1. H8CdCuO4Cl4 [P-1]: PBEsol a 3.985 Å, cell parameter along the b axis 6.977 Å, cell length c 8.426 Å
2. MoWVGe₆(100) slab [#42], thickness t = 7.0 Å: PBEsol surface energy γ 1.88 J m⁻²
3. In₂PSb(010) slab [#8], thickness t = 8.8 Å: LDA ionization potential (IP) 4.95 eV
4. Zn₃BeS₄ [#215], neutral vacancy on the S sublattice, periodic cell with 32 atoms: B1WC computed max. energy gap near EF 3.667 eV, computed E_gap (HOMO-LUMO) 3.667 eV